PdPtGe (F-43m) was studied in SCAN, where its volume equals 16.1 Å³/atom. Within DFT-r2SCAN, MoS2SnTe2 (C2, #5) is found to have a volume of 37.4 Å³/atom. Within r²SCAN-L, AlCTi3 (Pm-3m, #221) is found to have a volume of 14.4 Å³/atom. S4SnW (P-6m2, #187) was studied in HSE06+D3(BJ), where its volume equals 18.9 Å³/atom. Within vdW-DF3-opt2, AgSe (C2/m, #12) is found to have a volume of 21.5 Å³/atom. Within DFT-PBEsol, AlSe (Fm-3m) is found to have a volume of 19.7 Å³/atom. Within EAM (force field), AuCu4Zr (F-43m, #216) (ε_biax = +0.8% in the (111) plane) is found to have a volume of 13.9 Å³/atom. SiSn2 (P-3m1, #164) was studied in GFN1-xTB (tight binding), where its volume equals 29.6 Å³/atom. Within DFT-PBEsol, As2Li4Sr (R-3m, #166) is found to have a volume of 18.8 Å³/atom. CaMgO2 (Pmmn) (+2.4% biaxial strain in the (001) plane) was studied in rigid-ion Morse (force field), where its volume equals 12.0 Å³/atom. C2HfNNb2 (P3m1, #156) was studied in DFT-PBEsol, where its volume equals 11.2 Å³/atom. Within DFT-HSE06, Sc2InO (R-3m) is found to have a volume of 16.7 Å³/atom.